calcium dicarbide-III (C2/m, No. 12) by MS2 => calculated band gap 2.7 eV
Nb₄TiC₄ (I4/m, No. 87), +2% uniaxial strain parallel to [110] by HSE06 => density of states within about 0.2 eV of the Fermi level 0.375 states/eV per atom
W₂ZnLa₂Pb₂O₁₂ (R-3, No. 148) by CHGNet 0.3.0 (machine-learned potential) => shear modulus (Hill average) 25.82 GPa, Young's modulus (Hill average) 68.99 GPa, elastic constant C11 131.4 GPa, elastic constant C12 86.73 GPa, elastic constant C13 40.06 GPa, elastic constant C33 79.13 GPa
CoSc₂As (Amm2, No. 38), -1.2% isotropic strain within the (010) plane by PBEsol => volume 17 Å³/atom
W₅Mn (Cmmm, No. 65), ferromagnetic configuration by PBEsol => lattice constant a 4.389 Å, lattice constant b 13.08 Å, lattice constant c 3.128 Å, density 18.01 g/cm³, mean distance to the nearest neighbour 2.655 Å
BiYBa₂O₂Te₃ (Cm, No. 8) by MACE-MPA-0 (machine-learned potential) => energy of formation -1.9 eV/atom
WAs4 (C2/c) by PBEsol => elastic Debye temperature 332.8 K
TlRb₄H₅ (R-3m, No. 166) by vdW-DF2 => mean electron mass 0.75 m_e